Simulation summary

r2SCAN meta-GGA predicts that RbTlTeSe₄ (Cm, #8) (in the KTlTeSe₄ lattice) (remark: doubtful) has a total (electronic + ionic) dielectric constant of 26.4.
GGA-PBEsol gives K2MgGeSe4 (I-42m) (+1.2% biaxial strain in the (110) plane) a total (electronic + ionic) dielectric constant of 9.0.